ωB97X-D3(BJ) gives gaseous AlCl2(OPh)⁻ (doublet, anion of: dichloro(phenoxo)aluminium) a Hirshfeld charge on the Al atom of 0.19 e, a Hirshfeld charge on each Cl atom of -0.35 e, a Hirshfeld charge on the phenoxo ligand of -0.49 e, a Hirshfeld spin population on the Al atom of 0.79, a Hirshfeld spin population on each Cl atom of 0.08 and a Hirshfeld spin population on the phenoxo ligand of 0.05. HSE06-D3(BJ) on r²SCAN+rVV10 geometries predicts that a bilayer of MoSSe (S-Mo-Se from the bottom) on MoSe2 midway between AbA BcB and AbA CaC stacking (sites lettered from the bottom, anions in capitals, strained to a common lattice) (remark: not checked against measurements; sensitive to the layer spacing, which this method didn't relax) has an energy relative to AbA BcB stacking of 31.93 meV per unit cell.